Simulation summary

r²SCAN run on rhombohedral C4Ti2VW (R3m) finished: unit cell dimension a = 3.033 Å, c-axis lattice parameter = 29.75 Å, theoretical density = 7.959 g/cc, nearest-neighbor distance averaged over all atoms = 2.136 Å, min. internuclear distance = 2.105 Å
OFR2 run on monoclinic Au6In3Sb2 (P21/c), (001)-oriented surface, 9.8-Å-thick slab (remark: doubtful: the cells may differ in a second way, such as a distortion that only some of them made, so their differences needn't come from the stated change) finished: density of states within about 0.2 eV of the Fermi energy = 0.375 states/eV per atom
TASK run on MgAlB4 (P6/mmm), (11-20) surface, 9.1 Å film finished: electron work function = 4.30 eV
r²SCAN run on trigonal Ag3Mg4Pd2 (P-3m1), (10-10)-oriented surface, 15.6-Å-thick slab finished: density of states within about 0.2 eV of the Fermi energy = 0.363 states/eV per atom
r²SCAN run on tetragonal Ca6O8V (I4/mmm), neutral calcium interstitial, 30-site supercell finished: spin polarization ratio near the Fermi energy = 100 %, net magnetic moment of the simulation cell (spin only) = 4 μB, largest local spin magnetic moment μ_spin = 1.902 μB
r²SCAN run on Y3AuAl3Ge2 (P31m), Lu substituting for Y, 1 in 9 finished: unit cell dimension a = 7.033 Å, c-axis lattice parameter = 4.241 Å, average distance from the impurity site to the 15 nearest atoms = 3.270 Å, change in cell volume per atom = -0.593 %
GGA-PBEsol run on triclinic AlSr3Zn3 (P-1), neutral missing zinc atom (next to 2 Zn), 28-site supercell finished: density of states within about 0.4 eV of the Fermi energy = 0.730 states/eV per atom
AM05 run on triclinic Cu3MgZn9 (P-1), neutral magnesium antisite on the zinc site (14-fold site), 26-site supercell finished: density of states within about 0.4 eV of the Fermi energy = 0.287 states/eV per atom